Simulation summary

LAK on r2SCAN geometries predicts that an O atom (bonded to 1 In, 1 Ga and 1 Zn at 1.83 to 2.12 Å) in a-InGaZnO4 (low density, 5.24 g/cc) (quenched sample no. 5, free of defects) (remark: such values missed their lab check; a learned potential made the glass) has a quadrupole coupling C_Q of ¹⁷O of 5.36 MHz.